{"compound": "CoCN2", "space_group": "P6_3/mmc, no. 194", "system": "neutral Co monovacancy (VCo), 32 atoms per supercell", "method": "HSE06", "density of states within about 0.4 eV of the Fermi level [states/eV per atom]": 0.221}
{"compound": "scandium zinc selenide Sc6ZnSe5", "space_group": "C2/m, no. 12", "system": "(010) surface, 17.2 Å thick", "method": "HISS", "remark": "doubtful: it includes the strain energy of another functional's geometry", "surface energy [J/m²]": 0.88}
{"compound": "AcZn2PN4", "space_group": "I-42m, no. 121", "system": "substitutional O on the N site (ON), 1 in every 16 substituted", "method": "PBEsol", "calculated widest gap near the Fermi level [eV]": 1.335, "calculated gap between filled and empty levels [eV]": 0.000}
{"compound": "MgCu4In", "space_group": "F-43m", "system": "Au substituting for Cu, 1 in 16", "method": "PBEsol", "substitution energy [eV]": -0.31}